Simulation summary

[r2SCAN+rVV10] clean (111) surface of copper, surface Cu atom (bonded to 9 Cu, and to P of the adsorbate; 0.1 Å above the adsorbate-free surface's top heavy atom) beside intact adsorbed PH3, coverage 1.14 × 10¹⁴ cm⁻²: min. Cu-Cu bond distance = 2.54 angstrom, max. Cu-Cu bond distance = 2.56 angstrom, Cu–P bond length to the adsorbate = 2.22 angstrom